Simulation summary

crystal	system	theory	remark	non-dissociative adsorption energy (negative if bound) [eV]
pristine Ru(0001)	bis(ethylcyclopentadienyl)ruthenium adsorbed on a full inhibitor layer of benzotriazole (bound by benzotriazole → C6H5N3*; 1.9 per nm²), less one molecule per cell,, surface cell area 1.57 nm²	rev-vdW-DF2//r2SCAN+rVV10	not checked against measurements	-1.06
β-Si<sub>3</sub>N<sub>4</sub>(0001) (surface groups per nm²: 6.0 Si-H, 6.0 NH)	aniline adsorbed, surface cell area 1.50 nm²	r2SCAN+rVV10	not checked against measurements	-0.63
pristine Mo(110)	tricarbonyl(cycloheptatriene)molybdenum adsorbed on a full inhibitor layer of (dimethylamino)trimethylsilane (bound by SiMe3(NMe2) → SiC5H14N* + ½ H2; 2.0 per nm²), less one molecule per cell,, surface cell area 1.54 nm²	optB88-vdW//r2SCAN+rVV10	not checked against measurements; the adsorbed molecule has taken so much charge that it has all but reacted	-5.01
pristine W(110)	WCl5 adsorbed, surface cell area 1.13 nm²	rev-vdW-DF2//r2SCAN+rVV10	this method missed its lab check on desorption; a lower, reacted state exists	-5.65
amorphous SiO2 with 4.1 OH per nm²	bis(cyclopentadienyl)dimethylhafnium adsorbed, 1.45 nm² cell	r2SCAN+rVV10	not checked against measurements; one patch of a glass that a learned potential made; the slab has a lower form	-1.20
clean TiN(100)	MoO2Cl2 adsorbed on a full inhibitor layer of 3-hexyne (bound by hexyne → C6H9* + ½ H2; 2.8 per nm²), less one molecule per cell,, surface cell area 1.78 nm²	optB88-vdW//r2SCAN+rVV10	not checked against measurements; its electronic state is in doubt	-3.80
amorphous Ta2O5 with 4.7 OH per nm²	HfCl4 adsorbed on a full inhibitor layer of acetylacetone (enol) (bound by Hacac + OH* → C5H7O2* + H2O; 3.1 per nm²), 1.27 nm² cell	r2SCAN+rVV10	not checked against measurements; one patch of a glass that a learned potential made; the slab has a lower form	-1.88
amorphous HfO2 with 6.7 OH per nm²	(cyclopentadienyl)tris(dimethylamido)hafnium adsorbed on a full inhibitor layer of pyrrole (bound by pyrrole + OH* → C4H4N* + H2O; 3.3 per nm²), less one molecule per cell,, 1.19 nm² cell	HSE06-D3(BJ)//r2SCAN+rVV10	not checked against measurements; one patch of a glass that a learned potential made	-1.60
pristine Cu(111)	HfCl4 adsorbed on a full inhibitor layer of 3-hexyne (bound by hexyne → C6H9* + ½ H2; 2.7 per nm²), surface cell area 1.48 nm²	r2SCAN+rVV10	not checked against measurements; the inhibitors move aside, over an unknown barrier	-0.96
wurtzite CoO(0001) with 5.7 bridging OH per nm² (a model of native cobalt oxide)	HfCl4 adsorbed on a full inhibitor layer of acetylacetone (enol) (bound by Hacac + OH* → C5H7O2* + H2O; 2.8 per nm²), surface cell area 1.40 nm²	optB88-vdW//r2SCAN+rVV10	not checked against measurements; includes a rearrangement of the surface; this method nearly closes the oxide's gap	-2.16
a-WO<sub>3</sub> surface (4.1 OH nm⁻²) representing the native oxide of tungsten	trimethoxy(propyl)silane adsorbed, surface cell area 1.46 nm²	HSE06-D3(BJ)//r2SCAN+rVV10	not checked against measurements; one patch of a glass that a learned potential made	-1.22
amorphous Al<sub>2</sub>O<sub>3</sub> with 7.2×10¹⁴ OH/cm²	Si3H8 adsorbed, surface cell area 1.11 nm²	optB88-vdW//r2SCAN+rVV10	not checked against measurements; includes a surface proton's move; one patch of a glass that a learned potential made; the slab has a lower form	-0.96